{"formula": "Pd3Te8", "sg": "R-3, #148", "case": "+2.4% uniaxial strain along [0001]", "xc": "optB88-vdW", "DOS near EF (about ±0.4 eV) [states/eV per atom]": 0.541}
{"formula": "FeNi9Zn2", "sg": "P4/mmm, #123", "case": "at 2.5 GPa", "xc": "MGGAC", "DOS near EF (about ±0.4 eV) [states/eV per atom]": 0.650, "spin polarization near the Fermi level [%]": -50.17, "maximum local spin moment [μ_B]": 3.182}
{"formula": "PtPdRu6Si4", "sg": "Pm", "xc": "r²SCAN+rVV10", "DOS near EF (about ±0.4 eV) [states/eV per atom]": 0.689}
{"formula": "TiMnFe2Ir2Al2", "sg": "P-4m2, #115", "case": "P-4m2 order with 67% unlike pairs", "xc": "DFT-PBEsol", "DOS near EF (about ±0.4 eV) [states/eV per atom]": 0.568, "spin polarization near the Fermi level [%]": 62.83, "maximum local spin moment [μ_B]": 2.891, "configurational energy relative to the ordered P-4m2 structure containing 100% unlike pairs [meV per atom]": 43.24}
{"formula": "Co3Ni3Ge2Si4", "sg": "Pm", "case": "at 8 GPa", "xc": "BEEF-vdW", "remark": "doubtful: the average over energy may be far from the value at the Fermi level itself, and can even change the other way", "DOS near EF (about ±0.4 eV) [states/eV per atom]": 0.535}
{"formula": "CoRhNi10", "sg": "I4/mmm", "case": "+0.75% shear strain between [001] and [110]", "xc": "DFT-PBEsol", "DOS near EF (about ±0.4 eV) [states/eV per atom]": 1.429, "spin polarization near the Fermi level [%]": -56.95, "maximum local spin moment [μ_B]": 1.752, "strain energy Es [meV per atom]": 0.292, "shear stress τ [GPa]": 1.163}
{"formula": "Zr6FeIn5", "sg": "Immm, #71", "xc": "DFT-PBEsol", "DOS near EF (about ±0.4 eV) [states/eV per atom]": 0.821, "spin polarization near the Fermi level [%]": 5.36, "G_VRH [GPa]": 46.15, "VRH Young's modulus [GPa]": 120.8, "maximum local spin moment [μ_B]": 1.948, "isotropic Poisson ratio (VRH)": 0.309}
{"formula": "TaV5Nb", "sg": "P-1, #2", "xc": "SOGGA11", "DOS near EF (about ±0.4 eV) [states/eV per atom]": 1.526}
{"formula": "Hf3Nb3Ru4Ir2", "sg": "P4/mmm, #123", "xc": "r²SCAN-L", "DOS near EF (about ±0.4 eV) [states/eV per atom]": 0.969}
{"formula": "La2NiSb", "sg": "Pnma, #62", "xc": "v2-sregTM", "DOS near EF (about ±0.4 eV) [states/eV per atom]": 0.809}
{"formula": "Co6NiPd", "sg": "Pm, #6", "case": "Pm order with 67% unlike pairs", "xc": "DFT (r2SCAN)", "DOS near EF (about ±0.4 eV) [states/eV per atom]": 0.781, "spin polarization near the Fermi level [%]": -67.15, "maximum local spin moment [μ_B]": 1.961, "energy relative to the Pmm2 ordering [meV per atom]": -2.196}
{"formula": "La2Mn2O5", "sg": "Pbam, #55", "case": "on the lattice of La2Cu2O5", "xc": "DFT (r2SCAN)", "DOS near EF (about ±0.4 eV) [states/eV per atom]": 0.138, "spin polarization near the Fermi level [%]": 64.91, "maximum local spin moment [μ_B]": 3.825}
{"formula": "Sr2AgHgBi2", "sg": "P3m1, #156", "case": "-1.5% biaxial strain in the (0001) plane", "xc": "DFT (LDA)", "DOS near EF (about ±0.4 eV) [states/eV per atom]": 0.255}
{"formula": "SrCoNiP2", "sg": "F222, #22", "case": "I-4m2 order", "xc": "DFT-PBEsol", "DOS near EF (about ±0.4 eV) [states/eV per atom]": 0.822, "maximum local spin moment [μ_B]": 0.000}
{"formula": "Mn2Ga2S5", "sg": "P-3m1, #164", "case": "no spin", "xc": "vdW-DF-C09", "DOS near EF (about ±0.4 eV) [states/eV per atom]": 0.590}
{"formula": "ordered Hf0.25Zr0.25Ti0.5Te2", "sg": "P2/m, #10", "case": "-2.25% uniaxial strain along [100]", "xc": "rev-vdW-DF2", "DOS near EF (about ±0.4 eV) [states/eV per atom]": 0.444, "strain energy Es [meV per atom]": 3.532, "uniaxial normal stress (compression negative) [GPa]": -1.724}
{"formula": "Rh2Ni12CuAg", "sg": "Cmmm", "xc": "DFT-PBEsol", "DOS near EF (about ±0.4 eV) [states/eV per atom]": 1.485, "spin polarization near the Fermi level [%]": -48.64, "maximum local spin moment [μ_B]": 0.663}
{"formula": "ZrNbSn2Se8", "sg": "Pm, #6", "case": "on the lattice of ZrNbSn2S8", "xc": "HSE06+D3(BJ)", "DOS near EF (about ±0.4 eV) [states/eV per atom]": 0.160}
{"formula": "Sc3Cu4Si4", "sg": "Immm", "xc": "DFT (r2SCAN)", "DOS near EF (about ±0.4 eV) [states/eV per atom]": 0.234}
{"formula": "Ni6GaAl5", "sg": "Cmmm, #65", "xc": "hybrid DFT (HSE06)", "DOS near EF (about ±0.4 eV) [states/eV per atom]": 0.310}
{"formula": "NbNi2", "sg": "P63/mmc, #194", "case": "-1% biaxial strain in the (0001) plane", "xc": "DFT-PBEsol", "DOS near EF (about ±0.4 eV) [states/eV per atom]": 1.319, "strain energy Es [meV per atom]": 3.727, "half-trace of the in-plane stress tensor (compression negative) [GPa]": -4.539}
{"formula": "Hf3Cr2In3", "sg": "Immm, #71", "case": "spins alternating (010) planes", "xc": "DFT (r2SCAN)", "DOS near EF (about ±0.4 eV) [states/eV per atom]": 0.578, "maximum local spin moment [μ_B]": 3.447}
{"formula": "NbCo6Ni5", "sg": "Cmmm", "xc": "DFT (r2SCAN)", "DOS near EF (about ±0.4 eV) [states/eV per atom]": 1.116, "spin polarization near the Fermi level [%]": -57.08, "maximum local spin moment [μ_B]": 1.883}
{"formula": "HfNi6Ge6", "sg": "P6/mmm, #191", "case": "+0.75% biaxial strain in the (0001) plane", "xc": "hybrid DFT (HSE06)", "DOS near EF (about ±0.4 eV) [states/eV per atom]": 0.388, "strain energy Es [meV per atom]": 1.306, "half-trace of the in-plane stress tensor (compression negative) [GPa]": 2.297}
{"formula": "CdGeTeO6", "sg": "P-31m, #162", "xc": "PBEsol+D3(BJ)", "DOS near EF (about ±0.4 eV) [states/eV per atom]": 0.546}
{"formula": "FeBiO4", "sg": "I41/a, #88", "case": "at 6 GPa", "xc": "DFT-PBEsol", "DOS near EF (about ±0.4 eV) [states/eV per atom]": 0.400, "spin polarization near the Fermi level [%]": 51.89, "maximum local spin moment [μ_B]": 2.189}
{"formula": "Sr2YO3", "sg": "P-3m1, #164", "case": "P-3m1 order with 33% unlike pairs", "xc": "WC", "DOS near EF (about ±0.4 eV) [states/eV per atom]": 0.236}
{"formula": "ZrSeTe", "sg": "P1, #1", "xc": "rev-vdW-DF2", "DOS near EF (about ±0.4 eV) [states/eV per atom]": 0.251}
{"formula": "Cu4AlInS6", "sg": "Cm", "xc": "hybrid DFT (HSE06)", "DOS near EF (about ±0.4 eV) [states/eV per atom]": 0.407}
{"formula": "vanadium oxydibromide (VOBr2)", "sg": "Immm, #71", "case": "spins ferromagnetic", "xc": "rev-vdW-DF2", "DOS near EF (about ±0.4 eV) [states/eV per atom]": 0.357, "spin polarization near the Fermi level [%]": 97.31, "maximum local spin moment [μ_B]": 1.070}
{"formula": "ordered Mg0.25Cd0.75NbBi", "sg": "Amm2, #38", "xc": "DFT (r2SCAN)", "remark": "doubtful", "DOS near EF (about ±0.4 eV) [states/eV per atom]": 0.475}
{"formula": "Cr3Mo3Sn2", "sg": "R-3, #148", "xc": "hybrid DFT (HSE06)", "DOS near EF (about ±0.4 eV) [states/eV per atom]": 0.546}